Calculated properties

hybrid DFT (HSE06) gives Mg6Pd5HfBr36 (space group P321) a computed E_g of 2.08 eV.
DFT (r2SCAN) gives Ni2Cu3Bi (space group P4/nmm) a formation energy of 0.06 eV per atom.
DFT (r2SCAN) predicts that a Zr2Ni3Si4(111) slab (space group Cmce) (no spin) has an E_surf of 1.98 J m-2.
derived from HSE06, and from the study of doping limits (r²SCAN, against HSE06's band edges) predicts that NaLi5Ga7AlSb2Te12 (space group P1) has an energy difference between the n-type and p-type doping limits of 0.62 eV.
r²SCAN+rVV10 predicts that SrY2Te4 (space group Pnma) has a G of 21 GPa and a Young's modulus of 55 GPa.
r²SCAN+rVV10 gives TiWTe4 (space group Pmn21) (remark: the magnetic order is undecided) a maximum local magnetic moment of 0.24 Bohr magnetons, a saturation magnetization of 0.00 T, an absolute DOS spin polarization at E_F of 0.00 % and a FM stabilisation energy against the most favourable competing order of -3 meV per magnetic atom.
r²SCAN+U gives KMoO(PO4)Cl (space group P4/nmm) a formation energy of -2.25 eV per atom.
DFT (r2SCAN) predicts that a NiBe3(111) slab (space group Fm-3m) (no spin) has a work function of 4.59 eV.
DFT (r2SCAN) predicts that Ni6GaSi (space group P4/mmm) has a G of 109 GPa and a Young's modulus of 281 GPa.
hybrid DFT (HSE06) predicts that Li6O2Te (space group Pmmn) has a formation energy of -1.51 eV per atom.
DFT (PBEsol) gives Ba2Zr2Al7As (space group P-3m1) a ρ of 4.17 g/cm3, a ΔE vs. competing phases of 165 meV per atom and a density of states at the Fermi energy of 0.35 per eV per atom.
DFT (r2SCAN) gives Ba2NdCu3O6 (space group P4/mmm) a bulk modulus of 104 GPa.
r²SCAN, against HSE06's band edges predicts that interstitial H in MgZnSi2As4 (space group I-4) has a defect donor level below the conduction band edge of 0.83 eV, an ionisation energy of the defect's deepest level with respect to the closer band edge of 0.83 eV, an acceptor transition level relative to the valence band maximum of 0.98 eV and a formation energy of H_i⁺ at the VBM of 0.85 eV.
DFT (r2SCAN) gives Sr3CaHfO6 (space group R-3c) a ρ of 5.75 g/cm3 and a cohesive energy of 6.09 eV per atom.
DFT (r2SCAN) gives the (001) surface of Lu3Bi2O5Cl5 (space group P21/m) an E_surf of 0.04 J m-2.
the study of adsorption in HSE06+D4 (starting from r²SCAN's structures) predicts that a MnP-type platinum monogermanide(011) slab has an adsorption energy ΔE_H calculated with HSE06+D4 of -0.37 eV, a HSE06-D4 adsorption energy of CO of -0.82 eV and an E_ads(H) − E_ads(CO) (HSE06+D4) of 0.45 eV.
DFT (r2SCAN) predicts that Mg3ZnO4 (space group Cmmm) has a magnetic moment of 0.00 μB per atom.
DFT (r2SCAN) gives SrHf2Ta4N10 (space group Amm2) a mean atomic volume of 13.1 A^3/atom.
DFT (r2SCAN) predicts that Pt13Ag2Au3B2 (space group P31m) has a magnetic moment of 0.00 μB per atom.
DFT (r2SCAN) predicts that Ba2SrVO4N (space group P21/c) has a G of 44 GPa and a Young's modulus of 110 GPa.
DFT (r2SCAN) gives the (01-15) surface of GeTa10Mo6Se31 (space group R3m) (slab: large) an E_ads(H) from r2SCAN of -0.38 eV.
an optimally tuned hybrid (PBE-based, with a spin-orbit correction) gives Lu2GeO5 (space group C2/c) a computed E_g^dir − E_g (optimally tuned hybrid) of 0.00 eV.
DFT (r2SCAN) gives Hf3SnO2(AsO4)4 (space group C2/m) a formation energy of -2.25 eV per atom.
DFT (r2SCAN) predicts that Ba3PtZrSe4S2 (space group Cc) has a magnetic moment of 0.00 μB per atom.